r2SCAN on r2SCAN+rVV10 geometries predicts that an O atom (in a molecule with no bond to the surface; bonded to H and C; donating an H bond to O) of intact adsorbed tBuCOOH on (101) surface of α-cristobalite SiO2 with a single-silanol density of 4.9 nm⁻² (0.61 nm⁻² coverage) has an initial-state Bader charge of O (no core hole) of -1.23 e, a Bader charge of O with the core hole (hole charge included) of -0.76 e and a Bader electron gain ΔN of the adsorbate in response to core ionization (overestimates the transferred charge) of 0.10.